Simulation summary

- Sc4Ru3Ga [R-3m]: r²SCAN Vzz(Ga) -0.74 ×10²¹ V/m², (Vxx − Vyy)/Vzz at the Ga site 0.00, absolute value of eQV_zz/h at the gallium nucleus 3.07 MHz, highest-frequency Ga NQR line 1.53 MHz
- A15 Nb3Ge [Pm-3n]: r²SCAN Vzz(Nb) 8.55 ×10²¹ V/m², (Vxx − Vyy)/Vzz at the Nb site 0.00, absolute value of eQV_zz/h at the niobium nucleus 66.1 MHz, highest-frequency Nb NQR line 11.0 MHz, Vzz(Ge) 0.00 ×10²¹ V/m²
- BaMn3O6 [C2/m]: r²SCAN+U g(EF) 0.13 per eV per atom
- Ta3B4 [Immm]: r²SCAN density of states at the Fermi level with spin-orbit coupling 0.24 per eV per atom, binding energy per atom relative to free atoms (SOC included) 7.58 eV atom⁻¹
- KTlNiCl6 [P-31c]: r²SCAN+U+rVV10 μ_Ni 1.69 μB, μ_Cl 0.04 μB
- ZrTi2Ni [Cmcm]: r²SCAN mean Bader basin volume V_Bader of Zr 17.8 Å^3, mean Bader basin volume V_Bader of Ti 14.0 Å^3, mean Bader basin volume V_Bader of Ni 21.9 Å^3
- Mg5In4 [I4/mmm]: r²SCAN g(EF) 0.41 per eV per atom
- BaThBr6 [Pmma]: r²SCAN+rVV10 mdh* 4.2 m₀, NV (300 K) 2.2e+20 per cm³, energy offset between the first and second valence bands 0.00 eV
- PrCuSi [P63/mmc]: r²SCAN Vzz(Cu) 8.00 ×10²¹ V/m², (Vxx − Vyy)/Vzz at the Cu site 0.00, absolute value of eQV_zz/h at the copper nucleus 42.5 MHz, highest-frequency Cu NQR line 21.3 MHz, Vzz(Si) -0.38 ×10²¹ V/m², (Vxx − Vyy)/Vzz at the Si site 0.00
- BaAcMnN4 [P21/m]: r²SCAN volume per atom 18 Å³ per atom
- CaCr2P2 [I4/mmm]: r²SCAN intensity reflection coefficient at 450 nm 35 %, intensity reflection coefficient at 550 nm 41 %, intensity reflection coefficient at 633 nm 40 %, intensity reflection coefficient at 650 nm 40 %
- Tl2Sr(SeO3)2 [C2/m]: r²SCAN with spin–orbit coupling spin-splitting energy ΔE (VB) 0.00 meV, spin-splitting coefficient αVB 0.00 eV Å, conduction-band spin splitting Δc 0.00 meV, conduction band spin splitting parameter αc 0.00 eV Å
- Ba2EuTaO6 [R-3]: r²SCAN effective mass of electrons 6.60 m₀
- Ta2PtSe2S4 [C2/m]: r²SCAN+rVV10 shear modulus 25.2 GPa, elastic modulus (E) 64.3 GPa, lateral contraction ratio ν 0.28, D_calc 7.64 g/cm³, incompressibility K 35.0 GPa, universal anisotropy index (5G_V/GR + KV/KR − 6) 5.3
- PrNi2Bi2 [P4/nmm]: r²SCAN interband contribution to ε2 at 3 eV 13, interband contribution to ε2 at 5 eV 12
- KLiWF6 [C2/c]: r²SCAN+U Vzz(K) -1.81 ×10²¹ V/m², (Vxx − Vyy)/Vzz at the K site 0.38, absolute value of eQV_zz/h at the potassium nucleus 2.64 MHz, highest-frequency K NQR line 1.35 MHz, Vzz(Li) 0.069 ×10²¹ V/m², (Vxx − Vyy)/Vzz at the Li site 0.61
- La3Y2Co2 [C2/m]: r²SCAN Vzz(Y) 6.06 ×10²¹ V/m², (Vxx − Vyy)/Vzz at the Y site 0.40, Vzz(Co) 3.19 ×10²¹ V/m², (Vxx − Vyy)/Vzz at the Co site 0.56, absolute value of eQV_zz/h at the cobalt nucleus 32.4 MHz, highest-frequency Co NQR line 6.71 MHz
- Ba6NiZn [P-31c]: r²SCAN shear modulus 6.2 GPa, elastic modulus (E) 15.7 GPa, lateral contraction ratio ν 0.26, D_calc 3.76 g/cm³, incompressibility K 11.0 GPa, universal anisotropy index (5G_V/GR + KV/KR − 6) 0.45
- Ni7Pt4 [P-1]: r²SCAN (remark: metallic, and in good metals electrons carry most of the heat) B/G 2.43, longitudinal sound velocity vL 4.80 km/s, transverse acoustic velocity 2.47 km/s, average sound velocity 2.77 km/s, Debye temperature θD 355 K, minimum lattice contribution to the thermal conductivity 1.0 W/(m K)
- CuGaF6 [R-3]: r²SCAN bulk modulus K 52 GPa
- Cs4TlPu3O12 [I4/mmm]: r²SCAN+U magnetic moment per atom 0.1 μB per atom
- PaBr11 [P-1]: r²SCAN+rVV10 shifted to the HSE06 gap refractive index at 589 nm for light polarized at 30° to b 1.89, refractive index at 589 nm at 55° to the c axis 2.36, n (λ = 589 nm, E at 43° to a) 2.88
- Ti3Rh2Cu [Cmmm]: r²SCAN interband contribution to ε2 at 0.5 eV 69, interband contribution to ε2 at 0.75 eV 65, interband contribution to ε2 at 1 eV 48, interband contribution to ε2 at 1.25 eV 36, interband contribution to ε2 at 1.5 eV 21, interband contribution to ε2 at 2 eV 11
- Nd2Br5 [P21/m]: r²SCAN+rVV10 effective mass of electrons 1.80 m₀
- HfVInC [P63mc]: r²SCAN Vzz(C) 0.04 ×10²¹ V/m²
- Au9InSn2 [P-1]: r²SCAN volume per atom 20 Å³ per atom
- TlCe(CO3)2 [C2/c]: r²SCAN+U Ce 4f electron count per atom (filled states) 1.2, Ce 4f-band center vs. VBM (occupied states) -0.24 eV, C 2p electron count per atom (filled states) 1.4, C 2p-band center vs. VBM (occupied states) -7.97 eV, O 2p electron count per atom (filled states) 4.7, O 2p-band center vs. VBM (occupied states) -5.08 eV
- Gd2Si4CN6 [P21/c]: r²SCAN electron DOS effective mass 7.8 m₀, NC (300 K) 5.5e+20 per cm³, ΔE to next CB (same spin) 0.00 eV, valence-band hole effective mass 2.8 m₀, mdh* 4.2 m₀, NV (300 K) 2.2e+20 per cm³
- HfZrFeRu [F-43m]: r²SCAN Fe spin moment magnitude (with SOC) 1.29 μB
- YHfIn [P4/nmm]: r²SCAN In 5p electron count per atom (filled states) 2.6, DOS-weighted average of E − EF over occupied In 5p states -1.59 eV
- LaNiCuGa [R3m]: r²SCAN unscreened plasma frequency 4.54 eV, rms band velocity at the Fermi level 4.83 ×10⁵ m/s, ρ·λ 13.0 ×10⁻¹⁶ Ω m², minimum plasma frequency 2.93 eV, largest intraband plasma frequency 5.16 eV, ρλ product along the best axis 10.3 ×10⁻¹⁶ Ω m²
- InSbBr4 [C2/c]: r²SCAN+rVV10 In 5s electron count per atom (filled states) 2.0, In 5s-band center vs. VBM (occupied states) -2.22 eV, In 5p electron count per atom (filled states) 0.8, Sb 5s electron count per atom (filled states) 1.9, Sb 5s-band center vs. VBM (occupied states) -8.40 eV, Sb 5p electron count per atom (filled states) 2.3